Relaxed structures from a DFT study of these cases:
- an O vacancy with added 2 F near the interface of HfO2/SiO2 on Si(001) (model 2)
- an O vacancy near the interface of HfO2/SiO2 on Si(001) (model 2)

They can include metastable forms and reference structures, such as a clean host or a free molecule. Learned potentials proposed many of the starting structures, and made any amorphous part.

A periodic cell (F2H4Hf33O129Si122, charge +1, net moment 1 μB), relaxed in r2SCAN:
290
Lattice="10.8885 0 0 0 10.8885 0 -0.2638 -0.329 39.0348" pbc="T T T"
O 7.856 8.065 0.18
O 2.637 8.164 0.213
O 2.554 2.652 0.339
Si 1.571 6.965 0.537
Si 8.935 9.248 0.536
Si 7.263 1.699 0.579
Si 1.469 1.494 0.719
Si 8.862 3.523 0.675
Si 6.75 6.955 0.657
Si 3.737 9.284 0.702
Si 3.651 3.781 0.758
Si 10.685 8.09 1.695
Si 5.363 2.596 1.815
Si 10.654 2.616 1.916
Si 7.926 5.315 1.89
Si 2.525 5.395 2.022
Si 5.259 8.118 2.036
Si 2.564 10.808 2.026
Si 7.988 10.84 2.002
Si 9.354 6.727 3.17
Si 1.099 9.422 3.234
Si 3.973 1.306 3.285
Si 1.087 4.038 3.287
Si 6.573 4.003 3.292
Si 9.394 1.245 3.355
Si 3.906 6.726 3.365
Si 6.579 9.527 3.355
Si 7.969 2.643 4.634
Si 2.523 2.68 4.597
Si 10.649 5.4 4.641
Si 2.484 8.1 4.631
Si 7.991 8.097 4.589
Si 5.227 -0.037 4.72
Si 5.239 5.349 4.695
Si 10.712 10.771 4.693
Si 1.176 1.306 5.991
Si 6.604 1.317 6.035
Si 3.837 4.026 6.031
Si 9.299 4.028 5.999
Si 1.137 6.742 6
Si 6.615 6.753 5.988
Si 9.309 9.441 6.025
Si 3.83 9.478 6.009
Si 5.229 8.129 7.339
Si 2.495 -0.045 7.378
Si 5.213 2.666 7.368
Si 10.665 2.658 7.352
Si 2.493 5.415 7.39
Si 7.945 5.384 7.359
Si 10.674 8.083 7.369
Si 7.939 10.819 7.382
Si 3.869 1.296 8.73
Si 9.272 1.312 8.74
Si 1.128 4.029 8.72
Si 6.564 4.04 8.711
Si 9.295 6.742 8.722
Si 3.86 6.823 8.735
Si 1.126 9.47 8.716
Si 6.576 9.463 8.755
Si 5.246 5.455 10.037
Si 5.209 -0.056 10.113
Si 2.512 2.676 10.057
Si 7.866 2.666 10.111
Si 10.631 5.383 10.072
Si 7.947 8.09 10.11
Si 2.515 8.207 10.135
Si 10.6 10.773 10.054
Si 1.096 1.26 11.307
Si 3.884 4.119 11.349
Si 9.216 4.065 11.433
Si 1.077 6.816 11.375
Si 6.476 1.325 11.523
Si 6.592 6.744 11.489
Si 9.246 9.465 11.514
Si 3.874 9.578 11.583
Si 10.588 2.594 12.589
Si 2.451 5.448 12.635
Si 5.112 2.777 12.836
Si 7.83 -0.076 12.876
Si 2.427 0.132 12.869
Si 7.921 5.377 12.926
Si 5.256 8.098 12.864
Si 10.664 8.099 12.85
Si 1.335 3.731 13.774
Si 9.374 1.22 14.081
Si 3.14 2.126 14.069
Si 3.844 6.662 14.077
Si 1.209 9.473 14.143
Si 6.576 3.974 14.323
Si 9.408 6.646 14.307
Si 6.703 9.29 14.341
F 4.736 0.499 14.802
Si -0.094 4.901 15.186
Si 2.726 8.2 15.411
Si 8.198 2.6 15.533
Si 4.911 5.146 15.49
Si 10.568 10.609 15.453
Si 8.369 8.337 15.709
Si 5.117 10.205 15.831
F 9.472 3.836 15.857
O 3.841 9.238 16.037
O 9.502 9.476 15.994
Si 3.615 3.255 16.081
H 0.241 0.418 16.642
O 0.579 5.202 16.604
O 1.994 7.456 16.656
H 5.375 5.784 16.755
O 8.084 1.951 17.012
O 4.759 2.651 17.104
O 5.335 0.105 17.223
O 7.663 8.167 17.186
Si 1.23 6.345 17.53
Si 5.046 1.446 18.121
O -0.004 7.08 18.249
O 7.967 10.556 18.419
Si 7.91 1.293 18.529
O 2.247 5.54 18.499
Si 7.72 8.964 18.617
O 6.396 1.69 18.97
O 3.769 1.394 19.144
O 4 7.332 19.061
O 4.153 9.847 19.417
O 8.999 1.92 19.515
O 8.951 8.381 19.483
O 6.387 8.543 19.454
Si 3.174 6.09 19.707
Si 10.425 7.719 19.659
Si 4.825 8.46 19.878
Si 3.706 0.236 20.268
O 4.293 5.082 20.251
O 0.679 8.636 20.261
O 10.671 3.746 20.59
O 10.065 6.46 20.66
O 6.893 5.724 20.82
Si 9.85 2.355 20.864
O 2.122 6.458 20.91
O 2.302 10.706 20.984
O -0.01 1.093 21.117
Si 5.513 5.043 21.323
O 4.357 8.268 21.432
O 4.679 0.576 21.491
O 5.649 3.49 21.707
O 7.094 10.38 21.711
Hf 8.37 6.597 21.802
Hf 2.036 8.406 21.752
Hf 0.392 5.165 21.907
Si 1.146 0.457 22.027
O 8.87 2.441 22.158
O 9.224 8.545 22.249
Si 5.808 0.135 22.518
O 6.938 7.888 22.681
Si 7.831 9.286 22.676
O 0.785 9.904 22.724
O 5.168 5.699 22.822
O 9.331 5.342 22.915
O 0.677 7.276 22.997
O 1.81 1.452 23.059
O 0.129 3.582 23.075
O 2.151 4.957 23.183
O 6.197 1.414 23.448
O 3.026 8.119 23.541
Hf 5.509 3.425 23.65
Hf 5.028 7.643 23.657
O 5.513 9.908 23.691
Hf 9.225 3.275 23.943
O 8.285 10.025 24.043
Hf 10.455 8.809 24.095
Hf 1.736 3.12 24.184
O 7.296 3.927 24.286
O 3.784 2.717 24.351
Hf 2.05 6.51 24.524
O 9.024 7.675 25.008
Hf 6.79 0.304 25.23
O 3.912 6.479 25.209
O 8.361 1.796 25.265
O -0.026 2.358 25.252
O 6.24 7.428 25.321
O 0.72 5.168 25.369
O 0.17 10.212 25.457
O 0.735 7.776 25.641
O 5.31 4.277 25.893
O 9.184 4.421 25.934
O 5.926 1.866 26.125
Hf 10.041 6.283 26.147
O 2.153 3.308 26.188
Hf 9.885 0.782 26.308
Hf 7.267 3.528 26.417
Hf 4.01 2.619 26.462
Hf 7.543 8.481 26.515
O 5.799 9.951 26.453
O 8.299 10.402 26.539
Hf 5.244 6.188 26.79
Hf 0.305 3.659 27.05
O 3.389 0.822 27.207
Hf 1.296 9.422 27.215
O 3.163 8.661 27.303
O 6.946 5.172 27.543
O 9.014 7.475 27.512
O 9.775 2.291 27.696
O 0.096 0.009 27.921
O -0.089 5.506 27.89
O 6.285 7.696 27.893
Hf 4.583 10.007 28.147
O 7.274 2.727 28.318
O 3.875 6.039 28.255
O 3.922 3.312 28.363
O 1.172 2.629 28.534
O 0.804 8.005 28.518
O 6.517 10.012 29.111
Hf 2.881 1.654 29.173
O 2.388 10.178 29.177
Hf 9.969 7.074 29.321
Hf 2.781 7.548 29.253
O 4.682 0.755 29.4
Hf 10.519 1.336 29.467
Hf 7.215 4.423 29.544
O 8.644 0.679 29.632
Hf 6.646 1.206 29.587
O 4.462 8.516 29.681
O 8.928 5.375 29.754
Hf 4.146 4.602 30.023
O 5.949 5.924 30.004
Hf 6.409 8.017 29.957
O 8.547 8.316 30.12
O 5.709 3.105 30.291
O 1.462 1.185 30.532
O 2.728 5.899 30.519
O 2.943 3.109 30.833
O 10.52 10.363 30.801
O 10.502 2.805 31.046
O -0.124 6.401 31.022
O 1.913 8.159 31.052
Hf 1.646 10.126 31.192
Hf 8.541 10.234 31.241
O 7.888 3.754 31.395
O 7.062 1.047 31.521
Hf 9.731 4.677 31.589
O 6.772 9.171 31.688
Hf 1.393 2.661 32.036
O 3.389 10.383 32.058
O 4.959 4.649 32.155
Hf 6.192 2.8 32.347
Hf 1.589 6.489 32.252
O 0.839 4.54 32.493
O 5.447 7.34 32.53
O 1.123 0.68 32.928
O 4.766 1.538 32.949
Si 4.781 5.949 33.137
Si 6.191 8.674 33.128
O 8.864 10.31 33.211
Si 4.201 0.083 33.313
O 9.01 5.389 33.271
O 3.224 6.229 33.357
O 0.593 7.61 33.554
O 5.265 9.826 33.776
O 6.611 3.306 34.203
O 7.415 8.387 34.159
Si 1.665 0.882 34.44
O 1.601 2.584 34.382
O 5.648 5.751 34.476
O 3.149 0.297 34.575
Si 8.544 9.515 34.583
Si 9.257 5.149 34.837
O 10.201 3.811 34.966
Si 0.045 7.654 35.058
Si 6.429 4.537 35.209
O 9.912 8.904 35.22
Si 0.809 3.564 35.501
O 10.065 6.363 35.501
O 0.735 0.389 35.653
O 1.639 4.904 35.733
O 7.904 4.987 35.699
O 7.873 10.396 35.789
O 1.344 7.568 36.062
O 5.501 4.271 36.509
Si 1.922 6.188 36.701
O 0.717 2.678 36.85
O 3.538 6.212 36.889
Si 0.182 1.15 36.982
O 9.467 1.131 37.052
Si 8.292 0.028 37.255
Si 4.658 5.208 37.514
O 7.056 0.739 38.065
O 1.122 5.923 38.109
O 8.925 9.712 38.164
O 0.765 0.486 38.331
H 8.975 3.594 38.328
O 3.866 4.151 38.426
O 5.701 6.096 38.374
H 4.1 9.572 38.54

A periodic cell (F2H4Hf33O129Si122, charge +2), relaxed in r2SCAN:
290
Lattice="10.8885 0 0 0 10.8885 0 -0.2638 -0.329 39.0348" pbc="T T T"
O 7.856 8.073 0.185
O 2.633 8.176 0.216
O 2.552 2.661 0.345
Si 1.571 6.972 0.527
Si 8.935 9.258 0.53
Si 7.262 1.707 0.57
Si 1.465 1.503 0.713
Si 8.86 3.534 0.666
Si 6.747 6.963 0.65
Si 3.735 9.297 0.694
Si 3.651 3.79 0.754
Si 10.685 8.098 1.689
Si 5.363 2.604 1.811
Si 10.651 2.628 1.909
Si 7.924 5.324 1.885
Si 2.524 5.406 2.019
Si 5.257 8.13 2.029
Si 2.562 10.819 2.022
Si 7.987 10.851 1.999
Si 9.353 6.737 3.164
Si 1.096 9.433 3.227
Si 3.97 1.317 3.281
Si 9.392 1.258 3.349
Si 1.084 4.049 3.28
Si 6.571 4.014 3.287
Si 6.576 9.538 3.349
Si 3.904 6.739 3.358
Si 2.518 2.691 4.592
Si 7.968 2.655 4.629
Si 10.647 5.41 4.635
Si 2.482 8.112 4.625
Si 7.989 8.109 4.582
Si 5.224 -0.027 4.715
Si 5.237 5.363 4.69
Si 10.71 10.783 4.686
Si 1.17 1.318 5.988
Si 6.601 1.33 6.027
Si 3.835 4.038 6.022
Si 9.297 4.04 5.995
Si 1.135 6.753 5.992
Si 6.613 6.767 5.984
Si 3.827 9.49 6.004
Si 9.306 9.454 6.017
Si 5.227 8.144 7.337
Si 7.935 -0.057 7.373
Si 2.492 -0.033 7.373
Si 5.21 2.68 7.359
Si 10.658 2.67 7.353
Si 2.49 5.426 7.383
Si 7.945 5.398 7.354
Si 10.671 8.095 7.36
Si 3.868 1.311 8.721
Si 9.259 1.323 8.741
Si 1.127 4.042 8.715
Si 6.562 4.053 8.703
Si 3.858 6.832 8.727
Si 9.295 6.756 8.717
Si 1.122 9.48 8.707
Si 6.576 9.48 8.753
Si 5.254 5.471 10.03
Si 10.59 10.777 10.045
Si 5.206 -0.035 10.111
Si 2.511 2.686 10.05
Si 7.849 2.68 10.115
Si 10.633 5.397 10.067
Si 7.95 8.108 10.105
Si 2.51 8.214 10.123
Si 1.087 1.268 11.29
Si 3.875 4.147 11.335
Si 9.217 4.076 11.422
Si 1.071 6.835 11.375
Si 6.463 1.335 11.543
Si 6.595 6.764 11.483
Si 9.241 9.479 11.518
Si 3.877 9.578 11.561
Si 10.574 2.592 12.577
Si 2.455 5.468 12.63
Si 2.398 0.093 12.835
Si 5.097 2.825 12.847
Si 7.826 -0.063 12.886
Si 7.949 5.412 12.91
Si 5.264 8.125 12.857
Si 10.659 8.111 12.857
Si 1.311 3.76 13.746
Si 3.05 2.115 14.006
Si 9.376 1.23 14.089
Si 3.836 6.705 14.066
Si 1.2 9.474 14.163
Si 6.62 4.006 14.323
Si 9.417 6.662 14.327
Si 6.706 9.306 14.349
F 4.683 0.46 14.747
Si -0.086 4.91 15.205
Si 2.716 8.21 15.442
Si 5.018 5.284 15.486
Si 10.565 10.622 15.471
Si 8.218 2.608 15.555
Si 8.365 8.351 15.723
Si 3.996 3.226 15.795
Si 5.103 10.214 15.823
F 9.486 3.85 15.878
O 9.498 9.489 16.004
O 3.844 9.233 16.062
O 0.663 5.16 16.589
H 0.24 0.434 16.655
O 1.973 7.457 16.665
H 5.407 5.813 16.819
O 8.075 1.96 17.02
O 4.671 2.691 17.14
O 5.302 0.178 17.172
O 7.639 8.174 17.179
Si 1.253 6.318 17.553
Si 5.011 1.456 18.147
O -0.006 6.996 18.27
O 7.905 10.563 18.408
Si 7.891 1.297 18.547
O 2.31 5.52 18.477
Si 7.718 8.962 18.624
O 6.373 1.728 18.953
O 3.986 7.364 19.05
O 3.742 1.406 19.159
O 8.997 8.418 19.422
O 4.226 9.889 19.407
O 8.985 1.908 19.523
O 6.402 8.508 19.463
Si 3.201 6.096 19.711
Si 10.426 7.692 19.667
Si 4.832 8.471 19.881
O 4.347 5.113 20.233
O 0.7 8.602 20.235
Si 3.707 0.235 20.287
O 10.658 3.746 20.575
O 10.033 6.457 20.68
Si 9.851 2.354 20.875
O 6.93 5.705 20.855
O 2.128 6.434 20.896
O 2.299 10.684 20.967
O -0.005 1.091 21.107
Si 5.533 5.048 21.346
O 4.341 8.283 21.421
O 4.67 0.593 21.508
O 5.633 3.492 21.722
O 7.074 10.364 21.699
Hf 2.032 8.386 21.76
Hf 0.396 5.145 21.921
Hf 8.377 6.576 21.877
Si 1.145 0.443 22.02
O 8.865 2.435 22.16
O 9.217 8.538 22.229
Si 5.803 0.126 22.526
O 6.936 7.887 22.701
Si 7.831 9.284 22.669
O 0.777 9.886 22.706
O 5.171 5.718 22.827
O 0.144 3.534 23.049
O 9.37 5.319 22.962
O 0.678 7.26 22.988
O 1.824 1.425 23.051
O 2.15 4.942 23.181
O 6.213 1.401 23.445
O 3.025 8.106 23.541
Hf 5.519 3.395 23.668
Hf 5.029 7.64 23.683
O 5.508 9.902 23.697
Hf 9.242 3.26 23.956
O 8.301 10.035 24.021
Hf 10.452 8.806 24.103
Hf 1.745 3.098 24.181
O 7.309 3.916 24.282
O 3.785 2.692 24.351
Hf 2.049 6.496 24.529
O 9.02 7.665 24.994
Hf 6.802 0.293 25.234
O -0.017 2.346 25.25
O 3.909 6.473 25.217
O 8.369 1.786 25.269
O 6.241 7.416 25.334
O 0.714 5.153 25.355
O 0.178 10.203 25.455
O 0.731 7.762 25.632
O 5.312 4.266 25.885
O 9.187 4.405 25.937
O 5.928 1.862 26.105
Hf 10.039 6.271 26.141
O 2.16 3.306 26.183
Hf 9.892 0.771 26.312
Hf 7.271 3.519 26.419
Hf 4.01 2.603 26.468
Hf 7.535 8.47 26.536
O 5.807 9.943 26.458
O 8.309 10.385 26.53
Hf 5.242 6.171 26.801
Hf 0.311 3.651 27.053
O 3.392 0.808 27.207
Hf 1.306 9.417 27.227
O 3.169 8.644 27.308
O 6.946 5.161 27.544
O 9.015 7.462 27.508
O 9.78 2.283 27.695
O 0.098 0.001 27.923
O -0.082 5.499 27.881
O 6.275 7.683 27.905
Hf 4.587 9.99 28.156
O 7.269 2.713 28.315
O 3.873 6.021 28.261
O 3.927 3.297 28.366
O 1.179 2.618 28.532
O 0.805 7.995 28.518
O 6.52 9.996 29.116
Hf 2.883 1.64 29.177
O 2.388 10.168 29.174
Hf 9.968 7.062 29.321
Hf 2.78 7.532 29.258
O 4.684 0.739 29.402
Hf 10.519 1.328 29.47
Hf 7.217 4.409 29.547
O 8.645 0.668 29.629
Hf 6.647 1.193 29.59
O 8.934 5.359 29.749
O 4.459 8.503 29.69
Hf 4.148 4.587 30.029
O 5.95 5.907 30.008
Hf 6.404 8 29.975
O 8.544 8.299 30.122
O 5.712 3.09 30.296
O 1.461 1.173 30.533
O 2.731 5.886 30.526
O 2.945 3.094 30.835
O 10.519 10.353 30.8
O 10.504 2.797 31.044
O -0.122 6.39 31.021
O 1.912 8.149 31.052
Hf 1.643 10.115 31.195
Hf 8.541 10.223 31.239
O 7.89 3.746 31.399
O 7.067 1.037 31.523
Hf 9.733 4.669 31.59
O 6.772 9.166 31.694
Hf 1.392 2.652 32.036
O 3.386 10.378 32.059
O 4.958 4.635 32.159
Hf 1.589 6.48 32.255
Hf 6.195 2.786 32.351
O 0.839 4.53 32.497
O 5.457 7.326 32.522
O 1.119 0.672 32.929
O 4.773 1.523 32.958
Si 4.782 5.94 33.136
Si 6.19 8.663 33.131
O 8.867 10.301 33.209
Si 4.199 0.07 33.317
O 9.012 5.385 33.272
O 3.228 6.227 33.358
O 0.591 7.606 33.553
O 5.257 9.807 33.781
O 6.615 3.298 34.208
O 7.414 8.381 34.164
Si 1.663 0.873 34.44
O 1.603 2.576 34.384
O 5.648 5.745 34.477
O 3.145 0.286 34.579
Si 8.545 9.509 34.58
Si 9.259 5.146 34.837
O 10.203 3.807 34.97
Si 0.043 7.652 35.055
Si 6.434 4.533 35.207
O 9.91 8.9 35.225
Si 0.812 3.559 35.497
O 10.069 6.357 35.504
O 0.73 0.385 35.656
O 1.645 4.899 35.732
O 7.907 4.984 35.702
O 7.875 10.399 35.786
O 1.344 7.569 36.06
O 5.508 4.271 36.514
Si 1.923 6.188 36.69
O 0.721 2.678 36.853
O 3.539 6.216 36.888
Si 0.181 1.153 36.978
O 9.465 1.14 37.059
Si 8.291 0.035 37.246
Si 4.66 5.213 37.505
O 7.054 0.743 38.063
O 1.127 5.925 38.107
O 8.924 9.722 38.164
O 0.761 0.489 38.333
H 8.974 3.61 38.323
O 3.871 4.161 38.429
O 5.699 6.104 38.373
H 4.097 9.587 38.534

A periodic cell (F2H4Hf33O129Si122), relaxed in r2SCAN:
290
Lattice="10.8885 0 0 0 10.8885 0 -0.2638 -0.329 39.0348" pbc="T T T"
O 2.656 8.146 0.211
O 7.872 8.054 0.175
O 2.572 2.639 0.333
Si 1.584 6.954 0.549
Si 8.95 9.237 0.541
Si 7.278 1.688 0.591
Si 1.487 1.484 0.725
Si 8.882 3.509 0.685
Si 6.766 6.943 0.662
Si 3.755 9.267 0.708
Si 3.665 3.77 0.766
Si 10.7 8.08 1.703
Si 5.379 2.585 1.82
Si 10.675 2.602 1.925
Si 7.944 5.303 1.893
Si 2.54 5.382 2.03
Si 5.277 8.103 2.044
Si 2.583 10.794 2.027
Si 8.005 10.827 2.009
Si 9.373 6.712 3.176
Si 1.12 9.409 3.24
Si 3.994 1.29 3.288
Si 1.107 4.023 3.298
Si 6.594 3.989 3.297
Si 9.415 1.228 3.362
Si 3.925 6.709 3.372
Si 6.599 9.511 3.364
Si 7.99 2.627 4.64
Si 2.55 2.664 4.603
Si 10.667 5.386 4.649
Si 2.505 8.085 4.638
Si 8.013 8.081 4.598
Si 5.26 5.331 4.701
Si 5.247 10.836 4.727
Si 10.735 10.755 4.701
Si 1.207 1.287 5.994
Si 6.626 1.3 6.043
Si 3.863 4.007 6.041
Si 9.32 4.01 6.007
Si 1.158 6.727 6.008
Si 6.637 6.733 5.993
Si 9.334 9.423 6.034
Si 3.853 9.46 6.017
Si 5.251 8.105 7.343
Si 5.24 2.648 7.381
Si 10.699 2.642 7.35
Si 2.515 5.397 7.396
Si 7.965 5.365 7.369
Si 10.698 8.068 7.383
Si 2.521 10.824 7.388
Si 7.964 10.802 7.388
Si 3.895 1.277 8.741
Si 9.311 1.296 8.732
Si 1.153 4.011 8.728
Si 6.59 4.022 8.73
Si 9.319 6.72 8.731
Si 3.882 6.8 8.742
Si 1.153 9.454 8.732
Si 6.6 9.437 8.755
Si 5.24 -0.083 10.111
Si 2.536 2.659 10.065
Si 7.927 2.65 10.106
Si 5.253 5.427 10.056
Si 10.654 5.362 10.083
Si 7.968 8.065 10.116
Si 2.541 8.181 10.147
Si 10.628 10.766 10.065
Si 1.12 1.253 11.323
Si 3.903 4.083 11.378
Si 1.106 6.782 11.389
Si 6.544 1.297 11.484
Si 9.256 4.045 11.463
Si 6.611 6.718 11.495
Si 9.277 9.439 11.514
Si 3.9 9.557 11.587
Si 10.658 2.608 12.639
Si 2.456 5.405 12.668
Si 5.173 2.699 12.797
Si 7.868 -0.093 12.869
Si 2.475 0.134 12.865
Si 7.918 5.342 12.939
Si 5.275 8.072 12.87
Si 10.687 8.076 12.853
Si 1.386 3.714 13.902
Si 9.409 1.206 14.077
Si 3.256 2.09 14.072
Si 3.876 6.619 14.076
Si 1.241 9.465 14.129
Si 6.557 3.924 14.313
Si 9.394 6.645 14.305
Si 6.714 9.292 14.342
F 4.745 0.477 14.818
Si 10.76 4.907 15.191
Si 2.752 8.169 15.381
Si 10.596 10.593 15.447
Si 8.196 2.58 15.503
Si 4.8 4.984 15.462
Si 8.377 8.341 15.702
Si 5.122 10.185 15.845
F 9.434 3.824 15.855
O 3.858 9.202 16.045
O 9.52 9.469 16
Si 3.345 3.197 16.147
H 0.274 0.395 16.637
O 2.01 7.417 16.621
O 0.431 5.254 16.653
H 5.287 5.628 16.721
O 8.083 1.93 16.992
O 4.686 2.643 17.067
O 5.323 0.083 17.244
O 7.677 8.176 17.196
Si 1.186 6.373 17.511
Si 5.017 1.47 18.079
O 0.004 7.211 18.226
O 7.966 10.563 18.448
Si 7.884 1.306 18.507
O 2.157 5.567 18.531
Si 7.701 8.975 18.616
O 6.373 1.71 18.94
O 3.759 1.389 19.141
O 3.996 7.306 19.067
O 4.078 9.815 19.425
O 8.965 1.938 19.513
O 8.897 8.363 19.536
O 6.358 8.568 19.451
Si 3.13 6.09 19.703
Si 10.414 7.766 19.65
Si 4.802 8.452 19.872
Si 3.691 0.237 20.253
O 4.223 5.061 20.27
O 0.639 8.688 20.3
O 10.659 3.744 20.605
O 10.083 6.473 20.622
Si 9.828 2.353 20.848
O 6.838 5.75 20.78
O 2.102 6.495 20.924
O 2.296 -0.166 21.008
O -0.031 1.092 21.106
Si 5.477 5.045 21.298
O 4.353 8.262 21.438
O 4.68 0.566 21.472
O 5.649 3.497 21.691
Hf 8.347 6.632 21.708
Hf 2.029 8.435 21.745
O 7.103 10.403 21.728
Hf 0.368 5.19 21.884
Si 1.128 0.476 22.025
O 8.866 2.436 22.162
O 9.215 8.562 22.267
Si 5.799 0.148 22.512
O 6.924 7.894 22.655
Si 7.814 9.291 22.687
O 0.775 9.931 22.746
O 9.272 5.373 22.845
O 5.148 5.69 22.814
O 1.773 1.495 23.049
O 0.662 7.296 23.005
O 0.094 3.648 23.107
O 2.138 4.977 23.179
O 6.166 1.43 23.451
O 3.013 8.139 23.542
Hf 5.487 3.46 23.63
Hf 5.013 7.652 23.631
O 5.499 9.918 23.684
Hf 9.192 3.29 23.929
Hf 10.448 8.814 24.085
O 8.244 10.009 24.075
Hf 1.711 3.149 24.182
O 3.768 2.748 24.347
O 7.27 3.942 24.288
Hf 2.04 6.525 24.515
O 9.018 7.68 25.014
Hf 6.765 0.32 25.228
O 3.903 6.489 25.198
O 8.342 1.81 25.261
O -0.047 2.373 25.252
O 6.228 7.445 25.303
O 0.721 5.185 25.384
O 0.147 10.221 25.459
O 0.729 7.79 25.648
O 5.295 4.294 25.899
O 9.17 4.439 25.928
O 5.912 1.878 26.145
O 2.134 3.309 26.189
Hf 10.036 6.296 26.15
Hf 9.868 0.796 26.304
Hf 7.251 3.541 26.413
O 5.779 9.964 26.447
Hf 3.998 2.642 26.453
Hf 7.548 8.498 26.485
O 8.278 10.427 26.552
Hf 5.238 6.211 26.776
Hf 0.289 3.669 27.047
O 3.38 0.843 27.21
Hf 1.278 9.428 27.202
O 3.151 8.684 27.296
O 6.936 5.187 27.54
O 9.009 7.496 27.511
O 9.764 2.3 27.697
O 0.09 0.021 27.918
O -0.107 5.513 27.897
O 6.293 7.713 27.874
Hf 4.569 10.033 28.139
O 3.872 6.067 28.249
O 7.272 2.745 28.319
O 3.908 3.338 28.358
O 1.159 2.647 28.537
O 0.798 8.015 28.517
O 6.508 10.035 29.103
Hf 2.876 1.681 29.169
Hf 2.777 7.575 29.25
O 2.383 10.182 29.182
Hf 9.964 7.088 29.317
O 4.674 0.777 29.4
Hf 10.516 1.346 29.465
Hf 7.207 4.443 29.538
O 8.639 0.695 29.637
Hf 6.64 1.223 29.583
O 4.463 8.535 29.67
O 8.916 5.397 29.759
Hf 6.413 8.041 29.93
Hf 4.142 4.628 30.016
O 5.944 5.948 30
O 8.549 8.341 30.113
O 5.701 3.126 30.284
O 1.463 1.201 30.529
O 2.724 5.921 30.513
O 2.936 3.134 30.829
O 10.518 10.381 30.802
O 10.498 2.815 31.048
O -0.13 6.413 31.021
O 1.907 8.174 31.054
Hf 1.647 10.141 31.189
Hf 8.538 10.249 31.243
O 7.882 3.764 31.389
O 7.05 1.061 31.52
Hf 9.725 4.688 31.586
O 6.773 9.173 31.681
Hf 1.391 2.675 32.035
O 3.391 10.389 32.056
O 4.958 4.669 32.15
Hf 1.584 6.5 32.25
Hf 6.184 2.818 32.34
O 0.833 4.552 32.489
O 5.426 7.362 32.548
O 1.126 0.692 32.925
O 4.748 1.562 32.935
Si 4.774 5.962 33.143
Si 6.189 8.689 33.125
O 8.861 10.32 33.213
Si 4.202 0.101 33.306
O 9.008 5.392 33.271
O 3.214 6.228 33.359
O 0.592 7.614 33.558
O 5.28 9.858 33.768
O 6.606 3.314 34.197
O 7.414 8.396 34.154
Si 1.667 0.892 34.438
O 1.6 2.594 34.379
O 5.645 5.755 34.477
O 3.153 0.311 34.571
Si 8.545 9.521 34.586
Si 9.255 5.153 34.838
O 10.201 3.816 34.967
Si 0.047 7.657 35.063
Si 6.424 4.541 35.21
O 9.915 8.909 35.216
Si 0.808 3.569 35.505
O 10.06 6.368 35.5
O 0.742 0.394 35.651
O 1.637 4.909 35.734
O 7.901 4.989 35.696
O 7.876 10.396 35.794
O 1.345 7.567 36.065
O 5.498 4.269 36.507
Si 1.926 6.188 36.711
O 0.719 2.678 36.849
O 3.543 6.208 36.889
Si 0.191 1.147 36.988
O 9.476 1.122 37.049
Si 8.301 0.02 37.265
Si 4.663 5.206 37.523
O 7.067 0.731 38.07
O 1.126 5.918 38.114
O 8.938 9.7 38.162
O 0.781 0.482 38.328
H 8.993 3.573 38.335
O 3.872 4.146 38.429
O 5.714 6.091 38.372
H 4.119 9.549 38.543
